First-principles data

Within HSE06 hybrid DFT, the Y-La pair (Y(Zr)–La(Zr)) in zirconium silicate (I4_1/amd) (charge 0, spin 1, about C1 symmetry, nucleus: Si with 4 O at 1.60 to 1.62 Å, 6.5 Å from the atom with the most spin) (remark: the defect's images may have set the spin's place; the isotropic part lacks core polarization) is found to have a weakest principal silicon-29 hyperfine coupling of 15.4 MHz, a ²⁹Si hyperfine parameter A2 (principal values ordered by magnitude) of 15.7 MHz and a largest-magnitude principal value of the ²⁹Si hyperfine tensor of 16.0 MHz.
Within PBEsol ΔSCF on r2SCAN+rVV10 geometries, a surface Hf atom (bonded to 6 O, and to Cl of the adsorbate; 1.8 Å below the adsorbate-free surface's top heavy atom; one of 2 alike) beside intact adsorbed GaCl3 on hydroxylated m-HfO2(-111) slab with 2.3 singly coordinated and 2.3 bridge-bonded OH groups per nm² of surface (coverage 0.76 per nm²) (remark: its lab check passed, but had no case like this; its calibration, in a metal, may not carry over; less sure for a transition metal in a compound) is found to have a Hf 4f7/2 binding energy (referenced to the vacuum level of the adsorbate-free surface, calibrated to one measured line) of 21.05 eV.